At the DFT-PBEsol level, W hopping between interstitial positions in zircon-type HfSiO4 (path: the lowest for long-range travel along one line, charge +2) (remark: the supercell may bias an open shell's anisotropy; not checked against measurements) shows a biaxial strain sensitivity of the activation energy for migration, (001) plane, tension positive of -135 meV/%, a smallest signed change in migration barrier per unit tensile strain over all orientations, uniaxial stress along [100] of -75 meV/% and an upper limit over orientations of the slope of hopping barrier versus tensile strain, uniaxial loading along [100] of -52 meV/%.

According to r2SCAN+rVV10, the reaction Si-O + HCl → Si-Cl + H-O of one molecule with one Si-O bond in OSG network (SiCOH) of composition Si27C18O45H54 with 1.5 silicon atoms per CH3 group (at one 1.63 Å bond picked for a low transition state, with the attacked Si bonded to 3 O and 1 C, and the leaving O to 2 Si at an angle of 140° to the bond) (remark: not checked against measurements; the glass is a bond-switching model) has a reactant complex energy with respect to the isolated molecule and the empty glass of -0.39 eV.